formula & space group & theory & remark & ΔH$_{mix}$ relative to BaGa$_5$ (P6/mmm) and BaAu$_5$ (P6/mmm) [meV atom⁻¹] \\
\hline
hexagonal Au$_4$BaGa & P6/mmm, No. 191 & PBEsol & doubtful: the cell and its end members may not have kept one structure & -53.00 \\